First-principles data

Crystal; Case; Theory; Remark; Nuclear quadrupole coupling constant C_Q of ¹⁷O [MHz]
amorphous In-Ga-Zn oxide (In:Ga:Zn = 1:1:2); O atom (bonded to 1 In and 2 Zn at 1.91 to 2.04 Å), defect-free, quenched sample 2; HSE06 on r2SCAN geometries; "such values missed their lab check; a learned potential made the glass"; -2.70